First-principles data

a-SiO2 (4.1 OH/nm²), methoxo(methyl)bis(methylcyclopentadienyl)hafnium adsorbed on a full inhibitor layer of bis(dimethylamino)dimethylsilane (bound by SiMe2(NMe2)2 + H* → SiC4H12N* + C2H7N; 2.1 per nm²), 1.45 nm² of surface per supercell
functional: r²SCAN+rVV10
remark: one patch of a glass that a learned potential made; the slab has a lower form
shortest distance from the molecule's H to the surface's O: 2.36 Å
Δz of the precursor's Hf from the undisturbed layer's top heavy atom, positive above it: 1.5 Å
net Bader charge of the adsorbed molecule: 0.01 e